First-principles data

| Formula | System | Functional | Remark | Length of the breaking Mo-O bond in the transition state [Å] | r(O···H) of the newly forming bond in the transition structure [Å] | Magnitude of the imaginary vibrational wavenumber at the saddle point, slab kept rigid [cm^-1] | q<sub>Bader</sub>(ads) at the TS [e] | Zero-point vibrational energy correction to the forward reaction barrier [eV] |
|---|---|---|---|---|---|---|---|---|
| surface reaction Mo(acac)2(ads) + H(ads) → Mo(acac)(ads) + Hacac(ads) on Mo(321) | Hacac: acetylacetone (enol), acac: acetylacetonate | rev-vdW-DF2 | a much lower path may exist; DFT didn't follow the whole path | 2.92 | 1.25 | 1219 | -2.34 | -0.09 |